Co on S's site in free-standing monolayer 2H-WS2 was studied in rev-vdW-DF2 (remark: such values missed their lab check), where its trap level Et − Ev (+/0) equals 0.02 eV, its trap depth Ec − Et (+/0) equals 1.85 eV, its charge-state transition energy E(+1/0) on the absolute vacuum scale equals -5.91 eV, its trap level Et − Ev (0/−) equals 1.85 eV, its trap depth Ec − Et (0/−) equals 0.02 eV and its charge-state transition energy E(0/-1) on the absolute vacuum scale equals -4.08 eV.
Within optB88-vdW//rev-vdW-DF2, AlCl4 adsorbed on the Al/Co-terminated CoAl(110) surface (remark: the same calculation in rev-vdW-DF2 missed its lab check; a bond is so stretched that an adsorbate may be little more than its pieces; some starts fell apart, so it may be short-lived) is found to have a formation energy E_f with respect to solid aluminum and gaseous HCl and H2 of -6.78 eV.
Within r2SCAN-D4//PBE0-D3(BJ), the gas-phase reaction InMe2(dmp) + HF → InMe2F + NMe2Pr (dmp: 3-dimethylaminopropyl) (remark: not checked against measurements) is found to have a ΔH(298 K) of reaction of -59.1 kJ/mol.
the reaction AlH(AsH3)(g) + e⁻ → Al(AsH3)⁺(g) + H⁻(g) + e⁻ was studied in r2SCAN-D4//ωB97X-D3(BJ) (remark: not checked against measurements; the neutral has a lower form), where its 0 K thermochemical limit for the reaction equals 7.82 eV.
Within ωB97X-D3(BJ), gaseous AlH2(SiH3) (name: dihydrido(silyl)aluminium) is found to have a r(Al-H) (center to ligand) of 1.586 Å, an Al–Si interatomic distance of 2.443 Å, a bond angle ∠(H–Al–H) of 119 deg, a narrowest H–Al–Si angle of 120 deg and a θ_max(H–Al–Si) of 122 deg.
Within CCSD(T)//ωB97X-D3(BJ), the gas-phase dissociative ionization e⁻ + CH2ClBr → CHClBr + H⁺ + 2 e⁻ is found to have a 0 K thermochemical limit for the reaction of 17.70 eV.
Within DD-PBE0, N on O's site in amorphous InGaZnO4 (cooled at 270 K/ps) (mean over sites) (remark: a learned potential made the glass; not checked against measurements, and a related check on crystals missed; a single hole may be bound too weakly) is found to have a trap depth Ec − Et (+/0) of 1.23 eV, a trap depth Ec − Et (0/−) of 1.34 eV, a trap level Et − Ev (+/0) of 2.20 eV and a trap level Et − Ev (0/−) of 2.09 eV.
The reaction Ru(EtCp)2 → C14H17Ru* + H* (by C-H scission; Ru(EtCp)2 = bis(ethylcyclopentadienyl)ruthenium) at a full inhibitor layer of butanethiol (bound by BuSH → C4H9S* + ½ H2; 6.1 per nm²), less one molecule per cell, on clean cobalt (0001) surface (lateral cell area: 1.47 nm²) was studied in r2SCAN+rVV10 (remark: an unconfirmed saddle), where its Bader partial charge on the reacting Co atom in the transition-state structure equals 0.14 e, its Bader partial charge on the reacting C atom in the transition-state structure equals -0.18 e and its Bader partial charge on the reacting H atom in the transition-state structure equals -0.16 e.